First-principles data

A substitutional Pt impurity at the Dy site in Dy<sub>2</sub>O<sub>3</sub> (space group Ia-3, No. 206) (24d site, 6-fold O coordination, mean distance 2.28 Å) was studied in G0W0@r2SCAN + r2SCAN relaxation energies (remark: spin-orbit coupling matters here, and is left out; less sure for a partly filled d or f shell; the host's gap may be too narrow; not converged with the cell's size; not checked against measurements), where its transition level above valence band (+2/+1) equals 1.07 eV.
an extra Mo in BPSG doped at 3 B and 2 P per 14 Si (averaged over the lowest-energy site in each cell) was studied in DD-PBE0 on r2SCAN geometries (remark: not checked against measurements; the glass is a bond-switching model), where its transition level above valence band (+3/+2) equals 2.53 eV.
Within r2SCAN+rVV10 with HSE06 band edges, the point defect As_i in Bi3SbTe6 (space group R-3m, No. 166) (alloy with ordered site occupancies) (remark: a lower state may be missing; spin-orbit coupling matters here, and is left out; this method missed its lab check) is found to have a transition level above valence band (+3/+1) of 0.40 eV, a transition level below conduction band (+3/+1) of 0.30 eV, a transition level above valence band (+1/-1) of 0.44 eV and a transition level below conduction band (+1/-1) of 0.26 eV.
The point defect Pb_C in Si2CN4 (silicon carbodiimide nitride) (space group Aea2, No. 41) was studied in DD-RSH-CAM (remark: spin-orbit coupling matters here, and is left out; a lower state may be missing; a charge may not be stable; the carriers may be the host's own), where its transition level above valence band (-3/-4) equals 6.84 eV and its transition level below conduction band (-3/-4) equals 0.62 eV.
The point defect Nb_Al in Al3InP4 (space group P-43m, No. 215) (alloy with ordered site occupancies) was studied in G0W0@r2SCAN + r2SCAN relaxation energies (remark: less sure for a partly filled d or f shell; the host's gap may be too narrow; not converged with the cell's size; not checked against measurements), where its transition level above valence band (+2/+1) equals 0.58 eV.
The (Lu_Hf + V_O) complex in monoclinic hafnium dioxide (space group P2_1/c, No. 14) (3-coordinate O site, mean O–Hf bond length 2.08 Å, spin-only moments 0 μB (charge -1) and 1 μB (charge -2)) was studied in DD-r2SCAN (remark: the pair isn't bound at some charges), where its transition level above valence band (-1/-2) equals 6.10 eV and its transition level below conduction band (-1/-2) equals 0.48 eV.
Within G0W0@r2SCAN + r2SCAN relaxation energies, the point defect Cl_i in Zn4SeS3 (space group P-43m, No. 215) (alloy with ordered site occupancies) (remark: a lower state may be missing; the guest may have taken a host atom's site; the host's gap may be too narrow; not converged with the cell's size; not checked against measurements) is found to have a transition level above valence band (+1/-1) of 1.69 eV.
Within r2SCAN, In_i in amorphous Zr2Al2O7 (averaged over the lowest-energy site in each cell) (remark: not checked against measurements; a learned potential made the glass) is found to have a transition level above valence band (+3/+1) of 2.51 eV.
Within r2SCAN with HSE06 band edges, interstitial Au in HfZrO4 (space group Cmmm) (remark: a lower state may be missing; spin-orbit coupling matters here, and is left out; less sure for a partly filled d or f shell; the carriers may be the host's own; an unsure finite-size correction; a charge may not be stable; the host's gap may be too narrow) is found to have a transition level above valence band (+4/+3) of 0.81 eV and a transition level below conduction band (+4/+3) of 4.49 eV.
Within HISS, the point defect Ru_i in 4H-silicon carbide (space group P6_3mc, No. 186) (total spin moment of 0 μB in the +2 charge state and 1 μB in the +1 charge state) (remark: this method missed its lab check) is found to have a transition level above valence band (+2/+1) of 2.40 eV and a transition level below conduction band (+2/+1) of 1.28 eV.
Within DD-RSH-CAM, the point defect Au_i in magnesium aluminum oxide spinel (space group Fd-3m, No. 227) (remark: a lower state may be missing; spin-orbit coupling matters here, and is left out; less sure for a partly filled d or f shell; the carriers may be the host's own; a charge may not be stable; the host's gap may be too wide; this method missed its lab check) is found to have a transition level above valence band (+4/+3) of 1.69 eV and a transition level below conduction band (+4/+3) of 7.54 eV.
The point defect Ta_Sb in rhombohedral antimony tritelluride was studied in HSE06 (remark: an unsure finite-size correction; spin-orbit coupling matters here, and is left out; a less sure level; less sure for a partly filled d or f shell; a charge may not be stable; this method missed its lab check), where its transition level above valence band (+2/+1) equals 0.28 eV.
Within G0W0@r2SCAN + r2SCAN relaxation energies, Ge on Se's site in MgZn7Se8 (space group F-43m) (an ordered alloy, on the 16e site with 4 Zn neighbours at a mean 2.47 Å) (remark: an unsure finite-size correction; may be too deep; the host's gap may be too narrow; not converged with the cell's size; not checked against measurements) is found to have a transition level above valence band (+4/+2) of 0.49 eV.
Within G0W0@r2SCAN + r2SCAN+rVV10 relaxation energies, the point defect Ni_i in cristobalite-like germanium diselenide (space group I-42d, No. 122) (remark: a lower state may be missing; less sure for a partly filled d or f shell; not converged with the cell's size; not checked against measurements) is found to have a transition level above valence band (+1/0) of 1.60 eV.
The point defect Re_Ga in monoclinic gallia (6-fold O-coordinated Ga site, mean distance 2.00 Å, total magnetic moment 0 μB for q = +4 and 1 μB for q = +3, metastable configuration for q = +4) was studied in HISS (remark: this method missed its lab check), where its transition level above valence band (+4/+3) equals 0.74 eV and its transition level below conduction band (+4/+3) equals 4.65 eV.
an interstitial Sb atom in phosphosilicate glass with P/Si ratio 1/8 (averaged over the lowest-energy site in each cell) was studied in DD-PBE0 on r2SCAN geometries (remark: not checked against measurements; the glass is a bond-switching model), where its transition level above valence band (+3/+2) equals 3.32 eV, its transition level above valence band (+2/+1) equals 4.40 eV, its transition level above valence band (+1/0) equals 5.67 eV and its transition level above valence band (0/-1) equals 7.02 eV.